{"compound": "bare W(110)", "system": "benzoic acid adsorbed, 1.13 nm² cell", "method": "RPBE//r2SCAN+rVV10", "remark": "not checked against measurements", "energy of molecular adsorption, with negative values meaning bound [eV]": -1.48}
{"compound": "amorphous SiO2 with 4.1 OH/nm²", "system": "tetrakis(tert-butoxo)hafnium adsorbed on a full inhibitor layer of butylphosphonic acid (bound by BuPO3H2 + OH* → PC4H10O3* + H2O; 3.4 per nm²), 1.45 nm² supercell", "method": "HSE06-D3(BJ)//r2SCAN+rVV10", "remark": "not checked against measurements; crowded by its periodic images; one patch of a glass that a learned potential made; the slab has a lower form", "energy of molecular adsorption, with negative values meaning bound [eV]": -1.10}
{"compound": "a-Si3N4 with an areal density of 4.3 per nm² for NH2 and 4.3 per nm² for NH", "system": "HfCl4 adsorbed on a full inhibitor layer of benzoic acid (bound by PhCOOH + NH2* → C7H5O2* + NH3; 4.3 per nm²), 1.16 nm² supercell", "method": "optB88-vdW//r2SCAN+rVV10", "remark": "not checked against measurements; one patch of a glass that a learned potential made; the slab has a lower form", "energy of molecular adsorption, with negative values meaning bound [eV]": -0.54}
{"compound": "Ru(0001) (clean surface)", "system": "benzaldehyde adsorbed, 1.01 nm² supercell", "method": "optB88-vdW//r2SCAN+rVV10", "remark": "not checked against measurements", "energy of molecular adsorption, with negative values meaning bound [eV]": -3.06}